Simulation summary

Q: What does r2SCAN+rVV10 give for a surface Si atom (bonded to O and 2 Si, and to Cl of the adsorbate; 1.5 Å below the adsorbate-free surface's top heavy atom) beside reacted GeCl4 (split into Cl3Ge (on Si) and Cl (on Si)) on Si(100)-2×1 surface saturated with H–Si–Si–OH dimers, all oriented the same way within a row (at a coverage of 0.85/nm²) (remark: the surface is metastable, as it has a lower form; includes a rearrangement of the slab; other products may be lower)?
A: The silicon–oxygen bond length is 1.65 angstrom, the shortest Si–Si bond length is 2.32 angstrom, the longest Si–Si bond length is 2.35 angstrom and the Si(surface)-Cl(adsorbate) bond distance is 2.08 angstrom.

Task: estimate the r2SCAN+rVV10 result for a Si atom (in Cl2HO3Si; bonded to O and 2 Cl, and to O of the surface) of the adsorbed product of the step O-SiHCl2* + O3 → O-SiCl2(OOOH)* (earlier: SiHCl3 binds at O-H and loses Cl as HCl) on α-cristobalite SiO₂ (101) with silanol number αOH = 4.9 nm⁻² (single silanols) (at a coverage of 0.61/nm²) (remark: the product may have lower forms).
Answer: silicon–oxygen bond length 1.65 angstrom, minimum bond distance r_min(Si–Cl) 2.01 angstrom, maximum Si–Cl bond length 2.03 angstrom, silicon–oxygen bond distance to the surface 1.61 angstrom and Δz above the uppermost heavy atom of the adsorbate-free surface 1.6 angstrom